DFT results

compound & case & theory & minimum S–Mo separation [Å] & Bader charge of the S solute [e] & Voronoi cell volume of the S solute [Å^3] \\
\hline
interstitial S at the asymmetric 52.2° grain boundary (3 -4 0)/(2 -11 10) (Σ75) in bcc Mo & site ranked 2 of 93 from the most stable by a learned potential, 0.67 solute atoms per nm² & r²SCAN & 2.32 & -1.26 & 13.3 \\